Computed values

[PBEsol] wurtzite CdSe in P63mc, -1% biaxial strain in the (0001) plane: elastic strain energy = 1.649 meV/atom, avg. in-plane stress (+ = tension) = -0.859 GPa
[PET-OMat-S (machine-learned potential)] AlGa3InSb5 in R3m, biaxially strained by -2% in the (0001) plane: volume = 30 Å3/atom